Formula  Symmetry  Case  Method  Remark  Substitution energy [eV]
strontium gallium silicide (SrGaSi)  No. 187  Ge(Ga), on 1 of 8 sublattice sites  PBEsol  -  0.30
ordered Zr₀.₂₅Ti₀.₇₅Au  No. 99  Hf(Zr), on 1 of 4 sublattice sites  PBEsol  -  -0.04
zirconium titanium nitride (ZrTi₂N)  No. 65  Hf(Ti), on 1 of 18 sublattice sites  HSE06  -  0.34
Ga₈PAs₆Sb  No. 6  Bi(As) (site 6 of 6), on 1 of 12 sublattice sites  SevenNet-0 (machine-learned potential)  -  1.08
niobium(III) nitride (NbN)  No. 189  Ti(Nb) (3-fold site), on 1 of 18 sublattice sites  r2SCAN+SOC  doubtful: it includes the strain energy of another functional's geometry  -0.92
purple plague (gold dialuminide)  No. 225  Na(Al), on 1 of 32 sublattice sites  PBEsol  doubtful  1.30
copper(II) metasilicate (CuSiO₃)  No. 51  Au(Cu), on 1 of 6 sublattice sites  HSE06  not the ground state; doubtful: it includes the strain energy of another functional's geometry  3.11
strontium indium phosphide (SrIn₂P₂)  No. 166  Cd(In), on 1 of 14 sublattice sites  r²SCAN  doubtful  0.56